We ran DFT (r2SCAN) on Cs3KAg2Sb2 (Pm) and found that its bulk modulus is 16 GPa. We ran DFT-PBEsol on tetragonal CaCo<sub>4</sub>In<sub>6</sub> (I-42m) and found that its bulk modulus is 89 GPa. When monoclinic CsRbIn<sub>2</sub>As<sub>2</sub>O (Cm) is calculated with DFT-PBEsol, the bulk modulus is 27 GPa. We ran MACE-MPA-0 (machine-learned potential) on trigonal Ca<sub>2</sub>MgO<sub>3</sub> (P-3m1) and found that its bulk modulus is 115 GPa. We ran PET-OMAD-S (machine-learned potential) on orthorhombic SiGe<sub>2</sub> (C222<sub>1</sub>) and found that its bulk modulus is 60 GPa. We ran PET-MAD-S 1.6 (machine-learned potential) on rhombohedral Al<sub>3</sub>GaSb<sub>3</sub>As (R3m) and found that its bulk modulus is 54 GPa. When rhombohedral Ga<sub>7</sub>AlP<sub>2</sub>Sb<sub>6</sub> (R3m) is calculated with DFT-PBEsol, the bulk modulus is 57 GPa. When cubic Ti<sub>3</sub>Se (Pm-3n) is calculated with DFT-PBEsol, the bulk modulus is 125 GPa. When HfTaSb2 (P21) is calculated with PET-OMat-S (machine-learned potential), the bulk modulus is 122 GPa. When orthorhombic ordered Mn<sub>2</sub>Ga<sub>0.5</sub>Al<sub>0.5</sub> (Cmmm) is calculated with DFT-PBEsol, the bulk modulus is 230 GPa. When tetragonal HfCoSi (I4/mmm) is calculated with MACE-MPA-0 (machine-learned potential), the bulk modulus is 156 GPa. When Co3Ag3Cu (R3m) is calculated with PET-OMat-S (machine-learned potential), the bulk modulus is 126 GPa.